Compound & Space group & Functional & Volume dependence of the magnetic moment, ∂ln m/∂ln V & Bulk modulus B [GPa] \\
\hline
Ti$_{6}$IrPt & Pm$\bar{3}$, #200 & r²SCAN & 1.69 & 171 \\
Mn$_{3}$Ru$_{4}$Al & Pmmm, #47 & r²SCAN & 0.91 & 211 \\
BaSr$_{12}$Ag$_{6}$ & Im$\bar{3}$, #204 & r²SCAN & -0.67 & 16.4 \\
La$_{3}$Fe$_{2}$Ga$_{9}$ & Immm, #71 & r²SCAN & 0.53 & 74.6 \\